According to r²SCAN, Pd2CuGe [Fm-3m] has a DOS within ~0.2 eV of EF of 0.414 states/eV per atom and a ⟨vF⟩ of 8.023 10⁵ m/s.
According to vdW-DF-C09, LaCoSi2 [Cmcm] (remark: doubtful: it includes the strain energy of another functional's geometry) has a formation energy of -0.75 eV atom⁻¹.
At the SevenNet-l3i5 (machine-learned potential) level, tetragonal CoNi₂Mn [I4/mmm] shows a C44 of 124.6 GPa and a Poisson's ratio νH in the Hill approximation of 0.323.
At the PBE0 level, Cs3Na3P2 [P3m1] shows a calculated band gap Eg of 0.78 eV.
According to G0W0+BSE, palmierite-type barium orthovanadate (+2% biaxial strain in the (0001) plane) has a binding energy E_bind of the lowest momentum-direct exciton of 1.983 eV, a photon energy of the first optically allowed exciton resonance of 4.480 eV and a n(589 nm) with excitonic effects of 1.920.
At the WC level, tetragonal ZnPt₃V₂ [P4/mmm] (remark: doubtful: it includes the strain energy of another functional's geometry) shows a formation energy of -0.60 eV atom⁻¹.
According to PBEsol, Lu2SSe2 [Immm] (+2% uniaxial strain along [001], other dimensions held) has a CBM effective mass of 0.34 mₑ.
According to r²SCAN, TaNbCr2Mo2 [Imm2] has a ρ_calc of 10.24 g/cm^3, an average nearest-neighbor distance of 2.654 Å, an a-axis length of 5.013 Å, a lattice parameter b of 5.180 Å, a c-axis length of 7.113 Å and an average nearest-neighbor distance at the 6-coordinate Mo site of 2.551 Å.
According to B3LYP, orthorhombic TlNaO [Pmmn] has a calculated band gap Eg of 1.48 eV.
According to rev-vdW-DF2, monoclinic SiSbTe₃ [Cm] (Cm order with 63% unlike pairs) has a DOS within ~0.4 eV of EF of 0.395 states/eV per atom and a relative energy vs. the Cm ordering with 33% heteroatomic pairs of -5.758 meV/atom.
At the PBEsol level, InPS2Se2 [P1] shows a B0 of 20 GPa.
According to PET-MAD-S 1.6 (machine-learned potential), tetragonal Al₂Ag₂Y [I4/mmm] has a lowest optical-branch frequency at the BZ center (negative for an imaginary mode) of 92.11 1/cm.
At the PBEsol level, hexagonal SiSn [P6₃mc] (+2% biaxial strain in the (0001) plane) shows a strain-induced change in total energy of 8.794 meV/atom and a mean biaxial stress (tension positive) of 2.630 GPa.
According to MACE-MPA-0+D3(BJ) (machine-learned potential), K2CdTiO4 [I-4] has a B0 of 51 GPa.
According to PBEsol, tetragonal PaAsSe [P4/nmm] has a Debye temperature from elastic constants of 276.4 K.
According to r²SCAN, hexagonal Li₂Ba₂AsBi [P6̄m2] has an average volume per atom of 30.4 Å^3/atom.
At the HSE06 level, chalcopyrite AgGaS2 [I-42d] (-1.6% biaxial strain in the (110) plane) (remark: doubtful: two programs disagree under PBEsol) shows a strain-induced change in total energy of 3.682 meV/atom.
According to r²SCAN, tetragonal IrHf₂Ge₂ [P4/mbm] has a ρ_calc of 13.56 g/cm^3, an average nearest-neighbor distance of 2.575 Å, an a-axis length of 6.376 Å, a c-axis length of 4.186 Å and an average nearest-neighbor distance at the 15-coordinate Hf site of 3.068 Å.
According to PBEsol, rhombohedral MoMn₃O₆ [R3̄] has a formation energy of -1.54 eV atom⁻¹.
At the SevenNet-0+D3(BJ) (machine-learned potential) level, monoclinic AsOF [P2₁/c] shows a formation energy of -1.64 eV atom⁻¹.
At the PBEsol level, rhombohedral RhCu₂Br₆ [R3̄] (on the lattice of Cu2RhCl6) shows a net spin moment of 0.11 μ_B/atom.
According to MACE-MPA-0 (machine-learned potential), hexagonal Ni₇Hf [P6̄m2] (+2.4% shear strain between [1-100] and [0001]) has a strain-induced change in total energy of 1.188 meV/atom and a shear stress of 1.323 GPa.
At the optB88-vdW level, Cd3SnO [Pm-3m] shows an average volume per atom of 20.9 Å^3/atom.
At the vdW-DF3-opt2 level, tetragonal HfSn₂O₄ [P4₂/mbc] shows an average volume per atom of 17.3 Å^3/atom.